Simulation summary

Formula, Space group, Functional, Result
monoclinic Mo2ZrScC3, "Cm, monoclinic", r2SCAN, unscreened Drude plasma energy 3.48 eV; minimum unscreened plasma energy over polarizations 3.28 eV; first (lowest) plasmon energy 21.74 eV; total solar absorptance of an opaque surface 48 %; VLT (10 nm film) 24 %; hyperbolic window width 0.00 eV
Ba4BiBr3, Cmmm, r²SCAN+rVV10, unscreened Drude plasma energy 3.10 eV; minimum unscreened plasma energy over polarizations 2.79 eV; first (lowest) plasmon energy 1.53 eV; spectral width of the transmission window above the plasmon 0.15 eV; total solar absorptance of an opaque surface 64 %; VLT (10 nm film) 73 %
tetragonal RuNi2YB, "P4/mmm, tetragonal", r2SCAN, unscreened Drude plasma energy 2.17 eV; minimum unscreened plasma energy over polarizations 1.86 eV; first (lowest) plasmon energy 6.55 eV; total solar absorptance of an opaque surface 44 %; VLT (10 nm film) 19 %; hyperbolic window width 0.00 eV
tetragonal AlVZr, "P4mm, tetragonal", r2SCAN, unscreened Drude plasma energy 2.87 eV; minimum unscreened plasma energy over polarizations 1.62 eV; first (lowest) plasmon energy 17.26 eV; total solar absorptance of an opaque surface 42 %; VLT (10 nm film) 20 %; hyperbolic window width 0.00 eV
tetragonal GaCo2MnC, "P4/mmm, tetragonal", r2SCAN, unscreened Drude plasma energy 1.94 eV; first (lowest) plasmon energy 16.93 eV; total solar absorptance of an opaque surface 51 %; VLT (10 nm film) 25 %; avg. Im ε_inter for λ from 800 to 2500 nm 27
tetragonal Sn6YSr, "P4/mmm, tetragonal", r2SCAN, unscreened Drude plasma energy 6.03 eV; first (lowest) plasmon energy 13.32 eV; plasmonic quality factor −ε1/ε2 at 633 nm 1.2; total solar absorptance of an opaque surface 22 %; VLT (10 nm film) 19 %; hyperbolic window width 0.00 eV
ScIr4B4, P42/nmc, r2SCAN, unscreened Drude plasma energy 3.82 eV; minimum unscreened plasma energy over polarizations 2.73 eV; total solar absorptance of an opaque surface 45 %; VLT (10 nm film) 20 %; hyperbolic window width 0.00 eV; avg. Im ε_inter for λ from 800 to 2500 nm 25
tetragonal Mn2ErSi2, "I4/mmm, tetragonal", r2SCAN, unscreened Drude plasma energy 3.37 eV; minimum unscreened plasma energy over polarizations 3.23 eV; first (lowest) plasmon energy 17.40 eV; total solar absorptance of an opaque surface 48 %; VLT (10 nm film) 28 %; hyperbolic window width 0.00 eV
tetragonal PdNi6Co, "P4/mmm, tetragonal", r2SCAN, unscreened Drude plasma energy 6.39 eV; minimum unscreened plasma energy over polarizations 6.20 eV; plasmonic quality factor −ε1/ε2 at 633 nm 0.78; total solar absorptance of an opaque surface 26 %; VLT (10 nm film) 20 %; hyperbolic window width 0.00 eV
SrPd4Ag2, I4/mmm, r2SCAN, unscreened Drude plasma energy 3.91 eV; minimum unscreened plasma energy over polarizations 3.66 eV; first (lowest) plasmon energy 6.76 eV; plasmonic quality factor −ε1/ε2 at 633 nm 0.10; total solar absorptance of an opaque surface 44 %; VLT (10 nm film) 35 %
tetragonal BiPd14Y, "P4/mmm, tetragonal", r2SCAN, unscreened Drude plasma energy 3.09 eV; minimum unscreened plasma energy over polarizations 2.77 eV; plasmonic quality factor −ε1/ε2 at 633 nm 0.41; total solar absorptance of an opaque surface 35 %; VLT (10 nm film) 25 %; hyperbolic window width 0.00 eV
hexagonal Nb2BP, "P63/mmc, hexagonal", r2SCAN, unscreened Drude plasma energy 3.36 eV; minimum unscreened plasma energy over polarizations 2.96 eV; first (lowest) plasmon energy 21.33 eV; total solar absorptance of an opaque surface 48 %; VLT (10 nm film) 29 %; hyperbolic window width 0.00 eV
tetragonal Rh2NiSc, "P4/mmm, tetragonal", r2SCAN, unscreened Drude plasma energy 5.21 eV; first (lowest) plasmon energy 10.07 eV; plasmonic quality factor −ε1/ε2 at 633 nm 0.36; total solar absorptance of an opaque surface 35 %; VLT (10 nm film) 25 %; hyperbolic window width 0.00 eV
tetragonal CuPd2Mg, "I4/mmm, tetragonal", r2SCAN, unscreened Drude plasma energy 5.36 eV; minimum unscreened plasma energy over polarizations 5.16 eV; plasmonic quality factor −ε1/ε2 at 633 nm 0.57; total solar absorptance of an opaque surface 35 %; VLT (10 nm film) 29 %; hyperbolic window width 0.00 eV
hexagonal Sn3AuCa3Ge2, "P-62m, hexagonal", r2SCAN, unscreened Drude plasma energy 4.58 eV; minimum unscreened plasma energy over polarizations 4.08 eV; first (lowest) plasmon energy 12.91 eV; plasmonic quality factor −ε1/ε2 at 633 nm 0.13; total solar absorptance of an opaque surface 40 %; VLT (10 nm film) 22 %
In5SnBi2, Pbam, r²SCAN+rVV10, unscreened Drude plasma energy 6.25 eV; minimum unscreened plasma energy over polarizations 5.76 eV; first (lowest) plasmon energy 11.57 eV; plasmonic quality factor −ε1/ε2 at 633 nm 1.3; total solar absorptance of an opaque surface 16 %; VLT (10 nm film) 12 %